Computed values

r2SCAN+rVV10 run on In₂CaSb in #123 finished: nearest neighbours (Ca–Sb) = 3.22 Å, nearest neighbours (In–In) = 3.22 Å